Calculated properties

amorphous SiO2 with a surface OH density of 4.1 nm⁻², C atom (in a molecule with no bond to the surface; bonded to H and 2 C; one of 5 alike) of intact adsorbed aniline, coverage 0.69 per nm²
functional: HSE06 ΔSCF on r2SCAN+rVV10 geometries
remark: its lab check passed, but had no case like this; one small patch, and a learned potential made the glass; the surface is metastable, as it has a lower form
carbon 1s ionisation energy referred to the adsorbate-free surface's vacuum level after calibration against a single measured line: 290.04 eV

bare cubic TaN(100), distorted, C atom (in C4F2; bonded to F and C, and to N of the surface) of reacted hexafluorobutadiene (split into C4F2 (on N and Ta) and 4 × F (on Ta)), coverage 0.65 per nm²
functional: RPBE ΔSCF on r2SCAN+rVV10 geometries
remark: its lab check passed, but had no case like this; the thin slab distorts; the surface is metastable, as it has a lower form; the slab is probably too thin, so it may be 0.4 eV off; other products may be lower
BE(C 1s) relative to the Fermi edge with single-line experimental calibration: 286.56 eV

bare β-Si3N4(0001), C atom (bonded to H and 2 C) of intact adsorbed aniline, coverage 0.67 per nm²
functional: HSE06 ΔSCF on r2SCAN+rVV10 geometries
remark: its lab check passed, but had no case like this; the surface is metastable, as it has a lower form
carbon 1s ionisation energy referred to the adsorbate-free surface's vacuum level after calibration against a single measured line: 290.66 eV

O(2×2)/Ru(0001) surface with hcp-site O at 1/4 ML coverage, C atom (bonded to 3 H and C; one of 2 alike) of intact adsorbed acetone, coverage 0.99 per nm²
functional: RPBE ΔSCF on r2SCAN+rVV10 geometries
BE(C 1s) relative to the Fermi edge with single-line experimental calibration: 284.95 eV